PBEsol+SOC gives rock-salt indium phosphide a DOS near EF (about ±0.4 eV) of 0.491 states/eV per atom. PET-OMat-S (machine-learned potential) gives the Au6Ag2Zn3(100) surface [C2/m] (d_slab = 4.6 Å) an E_surf of 0.8 J/m². PET-OMAD-S (machine-learned potential) gives Ba8Ir4Al3Ga [R3m] an elastic stiffness c11 of 52.41 GPa, an elastic stiffness c12 of 30.27 GPa, an elastic stiffness c13 of -0.07 GPa, an elastic stiffness c33 of -0.06 GPa, an elastic stiffness c44 of -0.02 GPa and a maximum zone-centre phonon frequency ω_max of the modelled cell of 310.8 cm⁻¹. DFT (PBEsol) gives a Pt-on-Pd substitution in PdNi3GeSi [P3m1] (sublattice concentration 1/6) a DOS near EF (about ±0.4 eV) of 0.507 states/eV per atom. r2SCAN meta-GGA gives ZnIn2GeO6 [C2/m] an a of 9.453 Å, a length of lattice vector b of 5.374 Å and a unit-cell parameter c of 5.137 Å. HSE06+D3(BJ) gives Se3S5 [P1] (remark: doubtful: it includes the strain energy of another functional's geometry) a ΔE_mix vs. C2221 Se and C2221 S of 27.24 meV/atom. r2SCAN+D3(BJ)-ATM gives a N-on-O substitution in La5Si3O [Fmmm] (sublattice concentration 1/4) (remark: doubtful: the cells may differ in a second way, such as a distortion that only some of them made, so their differences needn't come from the stated change) a DOS near EF (about ±0.4 eV) of 0.736 states/eV per atom. HSE06 hybrid DFT gives In2AsPS6 [Imm2] (remark: doubtful: two programs disagree under PBEsol) a calculated band-gap energy of 2.0 eV.